Computed values

We ran B3LYP on RbFeMo$_{2}$O$_{8}$ in No. 164 and found that its theoretical energy band gap is 3.9 eV.
Measurements on Li3N (P6/mmm) find a band gap of 2.2 eV (300 K). When Li$_{3}$N in No. 191 (structure from r2SCAN relaxation) is calculated with r2SCANh, the theoretical energy band gap is 2.0 eV.
When Pb7O4(BO3)Br3 in C2/c (on the r2SCAN structure) is calculated with r2SCANh, the theoretical energy band gap is 2.9 eV.
Measurements on LiInTe2 (I-42d) find a band gap of 1.5 eV (tetragonal, direct). We ran HSE06, corrected for spin-orbit coupling on chalcopyrite LiInTe$_{2}$ in No. 122 and found that its theoretical energy band gap is 2.0 eV.